compound  symmetry  case  functional  remark  result
Bi2O2S  Pnnm  (001) surface, 9.5 Å film  vdW-DF3-opt1  -  ionization potential (IP) 4.91 eV
Ga$_{2}$Al$_{6}$As$_{6}$BiSb  Cm  -  r2SCAN  -  mean atomic volume 24.7 Å^3/atom
CaB12Sn  Fm-3m  -  HSE06  -  theoretical maximum gap around the Fermi energy 0.918 eV; theoretical HOMO-LUMO energy gap ΔE$_{HL}$ 0.918 eV
IrPt8  I4/mmm  (110) surface, 5.9 Å film  HISS  doubtful: it includes the strain energy of another functional's geometry  surface formation energy 1.96 J m⁻²
Hg$_{3}$Zn$_{2}$SeTe$_{4}$  Imm2  neutral $\mathrm{V_{Zn}}$ (next to 4 Te), 30-atom cell  r2SCAN  -  average outward breathing displacement of the defect's nearest neighbours -0.164 Å; largest host-atom relaxation distance 0.198 Å
Fe$_{6}$Al$_{2}$B  P$\bar{6}$2m  -  PBEsol+DMFT  -  maximum long-time d-shell magnetic moment in the paramagnetic phase 1.554 μB; largest instantaneous d-shell magnetic moment 2.172 μB
NbMnNiGa  F-43m  -  TPSS  -  mean density of states in a window of roughly ±0.4 eV centred on E$_{F}$ 0.840 states/eV per atom
La$_{2}$Zn$_{5}$Al$_{3}$  C222  $\mathrm{Ga_{Al}}$ (5-fold site), 1 in 9  r2SCAN  -  mean density of states in a window of roughly ±0.4 eV centred on E$_{F}$ 0.398 states/eV per atom
AgSn$_{4}$Sb$_{5}$(100)  I4/mmm  8.5 Å film  r2SCAN  -  mean density of states in a window of roughly ±0.2 eV centred on E$_{F}$ 0.266 states/eV per atom
La4AsN3  Pm-3m  -  PBEsol  -  mean atomic volume 21.0 Å^3/atom
NbVInC  P$\bar{3}$m1  -  HSE06  -  heat of formation -0.51 eV/atom
MnGaGe(001)  I4/mmm  5.7 Å film  HSE06  -  theoretical bandgap energy 0.00 eV
LaNi$_{2}$Ga  R$\bar{3}$m  $\mathrm{Fe_{Ni}}$, 1 in 16  PBEsol  -  mean density of states in a window of roughly ±0.4 eV centred on E$_{F}$ 0.739 states/eV per atom
Pb8Cd2TeS3Se6  Pm  -  PBEsol  doubtful: the cell and its end members may not have kept one structure  energy relative to the composition-weighted average of Pb$_{4}$CdS$_{2}$Se$_{3}$ and Pb$_{4}$CdTe$_{2}$Se$_{3}$ in their R3m forms 9.882 meV/atom
CrGeO$_{4}$(100)  I4$_{1}$md  9.3 Å film  PBEsol  -  mean density of states in a window of roughly ±0.2 eV centred on E$_{F}$ 0.406 states/eV per atom; spin polarization ratio near the Fermi energy 100 %; highest spin moment of any atom 2.031 μB
distorted perovskite strontium hafnium sulfide(100)  -  14.1 Å film  HSE06  -  mean NN distance 2.551 Å; height difference between the highest and lowest nuclei in the film 13.12 Å; closest atom–atom distance 2.339 Å